compound & system & method & remark & intensity-weighted average harmonic wavenumber [1/cm] \\
\hline
(101) surface of α-cristobalite SiO2 with 4.9 Q³ silanols/nm² & band of the O-H stretch of weakly hydrogen-bonded OH bonded to Si (the lower in wavenumber of 2 such; 3 modes per cell) at the reacting site before the step O-SiMe3* + BCl3 → O-BCl2* + SiMe3Cl (earlier: SiMe3(NMe2) binds at O-H and loses NMe2 as HNMe2), 1.6 nm² supercell & DFT (PBEsol) & such values missed their lab check in r2SCAN+rVV10 & 3490 \\